{"formula": "sulvanite Cu3NbSe4", "xc": "HSE06 with spin-orbit coupling", "overall share of the conduction edge's spins on one axis in HSE06 [%]": 33, "excess of the least direct gap over the band gap with spin-orbit coupling in HSE06 [eV]": 0.55, "valley splitting of the valence edge in HSE06 [meV]": 0.000, "share of Rashba's pattern in the conduction edge's spins in HSE06 [%]": 0.00}
{"formula": "Bi1 I1 Te1", "sg": "P3m1, trigonal", "xc": "HSE06 with spin-orbit coupling", "overall share of the conduction edge's spins on one axis in HSE06 [%]": 50, "valley splitting of the valence edge in HSE06 [meV]": 0.000, "excess of the least direct gap over the band gap with spin-orbit coupling in HSE06 [eV]": 0.02}